WC gives a (100)-oriented surface of Nb6NiCu (I4/mmm) (film thickness 4.6 Å) (remark: doubtful) an electronic density of states near the Fermi level (within about 0.2 eV) of 1.021 states/eV per atom.
GGA-PBEsol gives a (100)-oriented surface of NbWMo4 (Cmm2) (film thickness 7.9 Å) an electronic density of states near the Fermi level (within about 0.2 eV) of 0.881 states/eV per atom.